orthorhombic MnCo2Al8 (#65) by r²SCAN → formation energy -0.2 eV/atom
orthorhombic Tb3Au3Ga8 (#71) by r²SCAN → formation energy -0.6 eV/atom
tetragonal ZnMnSnO4 (#91) by r²SCAN+U → formation energy -1.9 eV/atom
tetragonal CeThSi (#139) by r²SCAN+rVV10 → formation energy -0.6 eV/atom
cubic perovskite CsCaF3 (Pm-3m) by r²SCAN+rVV10 → formation energy -3.8 eV/atom
tapiolite FeTa2O6 by r²SCAN → formation energy -2.7 eV/atom
Li6TlPb (R-3m) by r²SCAN+rVV10 → formation energy -0.3 eV/atom
orthorhombic Ba2AgZn3 (#69) by r²SCAN → formation energy -0.2 eV/atom
monoclinic Hf3ZrN (#8) by r²SCAN+rVV10 → formation energy -0.8 eV/atom
cubic Mg16CdAl12 (#217) by r²SCAN → formation energy 0.0 eV/atom
tetragonal Mg2HfIr5B2 (#127) by GGA-PBEsol → formation energy -0.5 eV/atom
monoclinic CdC4N2H10Cl4F6 (#15) by r²SCAN+rVV10 → formation energy -1.0 eV/atom
rhombohedral Sb (R-3m), no spin by r²SCAN → formation energy 0.0 eV/atom [experiment: Sb (amorphous, IV explosive): formation enthalpy = 2.54 kcal/mol, or 0.11 eV/atom (298 K)]
Sr3Al2N4 (Pnna) by r²SCAN → formation energy -1.2 eV/atom
cubic ordered Ba0.5Sr0.5TiO3 (#225) by r²SCAN → formation energy -3.4 eV/atom
orthorhombic CaTiO3 by r²SCAN+rVV10 → formation energy -3.5 eV/atom [experiment: formation enthalpy = -1658.5 kJ/mol (perovskite, 298 K)]